SrV(PO4)2 (C2/m), (001) surface, ending in half a plane of Sr over O | r2SCAN+U | E_surf: 0.9 J m⁻²
Ta3O7F (Cmmm), (010) slab, O termination above Ta | DFT (r2SCAN) | E_surf: 1.0 J m⁻²
MgBF5 (C2/c), (110) slab, a half layer of F termination above B, a half layer of F and 2 F | DFT (r2SCAN) | E_surf: 0.3 J m⁻²
YKO2 (R-3m), (10-14) slab, O termination above KY | DFT (r2SCAN) | E_surf: 0.7 J m⁻²
Cs2TcF6 (P-3m1), (10-10) surface, ending in Cs over F | DFT (r2SCAN) | E_surf: 0.2 J m⁻²
pseudobrookite TiFe2O5, (100) slab, TiFe2O5 termination above TiFe2O5 | r2SCAN+U | E_surf: 1.0 J m⁻²
AlW3 (Pm-3n), (211) slab, W termination above WAl | DFT (r2SCAN) | E_surf: 3.2 J m⁻²
Au2Sc (I4/mmm), (101) slab, Au termination above Sc | DFT (r2SCAN) | E_surf: 1.7 J m⁻²
Ir2Si (Pnma), (001) slab, Ir termination above Si | DFT (r2SCAN) | E_surf: 2.2 J m⁻²
CrSO4F (C2/c), (10-1) slab, O termination above CrSO2F | r2SCAN+U | E_surf: 0.9 J m⁻²
Ti3Te5 (P-1), (01-1) slab, a half layer of Ti termination above 5 Te, Ti and 3 Ti | r2SCAN+rVV10 | E_surf: 0.5 J m⁻²
AuRuSc2 (P4/mmm), (101) slab, a half layer of Ru termination above Sc | DFT (r2SCAN) | E_surf: 1.7 J m⁻²